Simulation summary

* AgV3 (space group No. 221), pressurized to 5 GPa: r2SCAN unit-cell parameter a 3.820 Å, ρ_calc 7.765 g/cc, mean NN distance 2.701 Å, shortest V–neighbor distance in the first coordination shell 2.701 Å, longest V bond length in the first coordination shell 2.701 Å, volumetric change -2.595 %